Compound; Case; Method; Remark; ΔEB(P 2p3/2) relative to P bound to 3 H in PH3(g) [eV]
hydroxylated wurtzite ZnO(0001) (5.6 bridging OH/nm²); P atom (bonded to 3 H, and to Zn of the surface) of intact adsorbed PH3, coverage 0.92 × 10¹⁴ cm⁻²; PBEsol ΔSCF on r²SCAN+rVV10 geometries; "not checked against measurements; the slab has an unscreened polarization field; a bond of the surface opens"; -1.97